HISS run on V_O + NH complex near the a-HfO2/a-InGaZn4O7 interface, at a depth of 0.6 Å in amorphous InGaZn4O7 from interface 1 (remark: one site in one model; a metastable level in HSE06; the passivant doesn't stay bonded at the defect; includes a wider rearrangement of the stack; an unsure charge correction; its depth differs with its charge; the same calculation in HSE06 missed its lab check) finished: trap energy E_T − E_V for the +6/+5 transition, with respect to the a-InGaZn4O7 valence band = 2.33 eV